single Re atom adsorbed on Ni(111) / RPBE (remark: functionals disagree on its spin) / adatom–Ni bond length (shortest) at the lowest-barrier diffusion transition state 2.29 Å / perpendicular height at the transition state for the most favourable hop, referenced to the clean surface's highest atom 1.76 Å / q$_{Bader}$(TS), lowest-barrier hop 0.09 e / absolute Hirshfeld spin moment of the adatom at the saddle point of the easiest hop 2.36 μB